Simulation summary

Formula & Space group & System & Theory & Remark & Result \\
\hline
trigonal ZnAl$_2$SiO$_6$ & P$\bar{3}$m1, #164 & neutral silicon-on-zinc antisite defect (SiZn), 40-atom supercell, elemental reference states & PBE+D3 & doubtful: it includes the strain energy of another functional's geometry & E$_f$ 0.4 eV \\
CdO & Fm-3m & (110) surface, 10.1 Å film & GGA-PBEsol & - & vacuum work function 5.0 eV \\
MoSiC2 & P63mc & Nb substituting for Mo, 25% Nb & GGA-PBE & - & electronic DOS in a window of about ±0.4 eV centered on the Fermi energy 0.431 states/eV per atom \\
fcc Pt & - & - & GGA-PBEsol & - & electronic DOS in a window of about ±0.2 eV centered on the Fermi energy 1.791 states/eV per atom; mean Fermi velocity ⟨v$_F$⟩ 4.367 10⁵ m/s \\
Na3As & P63/mmc & neutral H interstitial, 24-atom cell & GGA-PBE & doubtful & net spin magnetisation per cell 0.424 Bohr magnetons; highest spin magnetic moment among all atomic sites 0.036 Bohr magnetons \\
YAlSc8N10 & Cmmm & - & GGA-PBEsol & - & volume 11 Å³ per atom \\
orthorhombic WMoSe$_3$Te & Pmn2$_1$, #31 & atomically thin sheet, 1-layer slab & PBE+D3(BJ) & - & mean nearest-neighbor separation 2.565 angstrom; separation of the outermost nuclei along the surface normal 3.576 angstrom; a 3.338 angstrom; b-axis lattice constant 5.775 angstrom \\
trigonal Mg$_4$GeSiO$_8$ & P3m1, #156 & neutral oxygen self-interstitial (O$_{\mathrm{i}}$), 28-atom supercell, elemental reference states & LAK & doubtful: it includes the strain energy of another functional's geometry & E$_f$ 1.5 eV \\
trigonal Be$_2$YTaSi$_2$ & P$\bar{3}$m1, #164 & lanthanum substitutional on yttrium (LaY), 1-in-4 replacement & SevenNet-0 (machine-learned potential) & - & substitution energy 0.2 eV \\
BaSr3Sn4O8 & P1 & - & GGA-PBEsol & - & mass per unit volume 5.905 g/cm³; mean nearest-neighbor separation 2.211 angstrom; a 5.118 angstrom; b-axis lattice constant 5.230 angstrom; cell length c 10.55 angstrom; mean interatomic distance between barium and its 6 nearest neighbouring atoms 2.751 angstrom \\
orthorhombic Pb$_2$Si & Imm2, #44 & - & PET-OMAD-S (machine-learned potential) & - & volume 33 Å³ per atom \\
InBi & P4/nmm & (100) surface, 14.9 Å film & GGA-PBEsol & - & vacuum work function 4.1 eV \\
monoclinic Ga$_3$AsBi$_2$ & Cm, #8 & - & GGA-PBE & - & electronic DOS in a window of about ±0.4 eV centered on the Fermi energy 0.068 states/eV per atom \\
trigonal ZnAl$_2$SnO$_6$ & P$\bar{3}$m1, #164 & - & GGA-PBE & - & computed ε(lowest unoccupied) − ε(highest occupied) 0.000 eV \\
monoclinic GeSi$_5$ & C2/m, #12 & - & GGA-PBE & - & heat of formation 0.0 eV per atom \\
Re3Te2Se2Br & P-1 & - & PET-OMat-S+D3(BJ) (machine-learned potential) & - & volume 25 Å³ per atom \\